We ran r²SCAN+rVV10 on trimethoxy(phenyl)silane adsorbed on bare Mo(110) (1.12 nm² cell) (remark: crowded by its periodic images) and found that its shortest distance from the molecule's C to the surface's Mo is 2.18 Å, its shortest distance from the molecule's O to the surface's Mo is 2.28 Å, its shortest distance from the molecule's Si to the surface's Mo is 3.14 Å, its elongation of the molecule's most stretched C-C bond on adsorption is 5 % and its net Bader charge of the adsorbed molecule is -1.36 e.